DFT-PBE run on SrCu4As2(10-17) slab (R-3m) finished: surface energy = 0.70 J/m^2
DFT-PBE run on ordered Rb0.5Li0.5Ir2B2(001) slab (P4/mmm) finished: surface energy = 0.32 J/m^2
DFT-PBE run on CsCl-type LaTl(211) slab (Pm-3m) finished: surface energy = 0.74 J/m^2
r2SCAN+rVV10 run on ThN2H2(100) slab (P21/m) finished: surface energy = 0.62 J/m^2
r2SCAN+rVV10 run on Ba2Au(0001) slab (P63mc) finished: surface energy = 0.24 J/m^2
r2SCAN+D4 run on hafnium nitride chloride (HfNCl) (R-3m), (0001) surface finished: surface energy = 0.09 J/m^2
r2SCAN+rVV10 run on Li2PdBi(111) slab (F-43m) finished: surface energy = 0.71 J/m^2
DFT-PBE run on L10 VPt(112) slab finished: surface energy = 2.51 J/m^2
DFT-PBE run on LaRe3B2(11-20) slab (P6/mmm) finished: surface energy = 1.98 J/m^2
DFT-r2SCAN run on KRh2Ge2(001) slab (I4/mmm), another cut finished: surface energy = 0.54 J/m^2
r2SCAN+rVV10 run on Fe2PdSb2Te4(100) slab (P21/c) finished: surface energy = 0.48 J/m^2
DFT-PBE run on La7Ac2In3N3(010) slab (Cmmm), another cut finished: surface energy = 0.94 J/m^2